Within HSE06 on r²SCAN geometries, aluminum interstitial in amorphous Y<sub>2</sub>Si<sub>2</sub>O<sub>7</sub> (defect charge +1, ensemble average over cells) (remark: not checked against measurements; a learned potential made the glass; a lower path may be missing; charge or spin leaves the guest in some cells; an electronic state is unsure) is found to have an E<sub>m</sub> for migration 10 Å away from the lowest-energy site of 4.47 eV.

Within r²SCAN, lithium interstitial in amorphous LaAlO<sub>3</sub> (defect charge +1, ensemble average over cells) (remark: not checked against measurements; a learned potential made the glass) is found to have an E<sub>m</sub> for migration 10 Å away from the lowest-energy site of 1.65 eV.